Computed values

TlIn5S7 (P21/m, No. 11)
functional: r²SCAN + spin-orbit coupling
VB spin splitting: 0.00 meV
k-linear spin-splitting coefficient of the valence band: 0.00 eV Å
spin-splitting energy ΔE (CB): 0.00 meV
spin-splitting parameter α of the conduction band: 0.00 eV Å

LaCu2Al4Si (P4/nmm, No. 129)
functional: r2SCAN meta-GGA
magnitude of CQ(Al): 6.06 MHz
highest ν_NQR(Al): 1.67 MHz
silicon electric field gradient (Vzz): -1.36 ×10²¹ V/m²
silicon electric field gradient (EFG) asymmetry parameter: 0.00

Fe2Sc2O7 (Fd-3m, No. 227)
functional: r²SCAN+U
log-log slope of magnetic moment versus volume: 0.26
bulk modulus −V(∂P/∂V): 206 GPa

Tm2S3 (Ia-3, No. 206)
functional: HSE06 hybrid DFT
remark: 4f levels left out
calculated band gap Eg: 3.19 eV
expt.: Tm2S3 (cubic): band gap 2.43 eV

(H5O2)(BF4) (P21/c, No. 14)
functional: HSE06 hybrid DFT
calculated band gap Eg: 9.19 eV

BaPtAgBi2 (P4/nmm, No. 129)
functional: r²SCAN+rVV10
mean Ba Bader volume: 27.7 Å^3
mean Pt Bader volume: 27.2 Å^3
mean Ag Bader volume: 24.0 Å^3
mean Bi Bader volume: 28.8 Å^3

SmAsSe (P4/nmm, No. 129)
functional: r2SCAN meta-GGA
imaginary part of the interband dielectric function at 0.5 eV: 5.6
imaginary part of the interband dielectric function at 0.75 eV: 11
imaginary part of the interband dielectric function at 1 eV: 15
imaginary part of the interband dielectric function at 1.25 eV: 9.5
imaginary part of the interband dielectric function at 1.5 eV: 5.6
imaginary part of the interband dielectric function at 2 eV: 3.8

Sr3Zn2Bi4 (C2/m, No. 12)
functional: r²SCAN+rVV10
imaginary part of the interband dielectric function at 3 eV: 19
imaginary part of the interband dielectric function at 5 eV: 6.2